Computed values

r²SCAN predicts that an added Cu atom in a-GeSe2 (q = +1, ensemble mean over amorphous models, lowest-energy site in each) (remark: this method missed its lab check; a learned potential made the glass; the guest binds to a flaw of the glass in some cells) has a nearest-neighbour distance from Cu of 2.34 angstrom. r²SCAN predicts that copper interstitial at the 30° Shockley partial in Ge (Fd-3m) (Burgers vector 1/6⟨112⟩, line along ⟨110⟩, glide plane (111), core structure: glide set, with its core atoms paired along the line, one defect per 16.1 Å of line) has a distance between Cu and its closest neighboring atom at the core, charge -1 of 2.31 angstrom, a Löwdin atomic charge of Cu at the dislocation core (defect charge state -1) of 0.73 e, a core-centre distance of the minimum-energy site, charge -1 of 1.0 angstrom and an excess Voronoi volume, in the undecorated dislocation core, of the lowest-energy site for defect charge -1 of 1.6 %.